First-principles data

Ho3Pd4Ge4 (space group Immm); r²SCAN; phonon-limited resistivity at 300 K 72.5 μΩ cm
CuGa3P2Se2 (space group P-4m2, tetragonal); HSE06; calculated band gap 1.57 eV
LiBeSb (space group P63mc); HSE06, on the structure from r2SCAN, of the electrons alone, at long wavelengths; refractive index in HSE06 3.393; birefringence in HSE06 0.110
In2Ti2O7(211) surface (space group Fd-3m, cubic); r²SCAN (remark: perhaps lowered by a distortion); surface energy 1.07 J/m2
BiGeTe3 (space group P-31m, trigonal), temperature: 600, bands: hse06, carriers: electrons, doping: 19; perturbation theory (r2SCAN); electronic permittivity, as AMSET was given it 14.8
ScGaO3 (space group P63cm, hexagonal); r²SCAN; electronic permittivity 4.17; lowest optical vibration 115 cm⁻¹; highest vibration at Γ, with the longitudinal shift 734 cm⁻¹; polar coupling factor 1/ε∞ − 1/ε0 0.1724
Ta5W4 (space group I4/mmm, tetragonal); r²SCAN; density 17.82 g/cm³; energy above competing phases 8 meV/atom; cohesive energy 8.05 eV/atom; states at Fermi level 0.78 per eV per atom
Sc3AlO6 (space group R-3); r²SCAN; lattice thermal conductivity in its best direction at 300 K by the Boltzmann equation in r2SCAN 18.21 W/(m K)